Simulation summary

r2SCAN meta-GGA run on Ga27As26N in P1, self-trapped hole (remark: no self-trapped carrier was found) finished: polaron self-trapping energy = 0.00 eV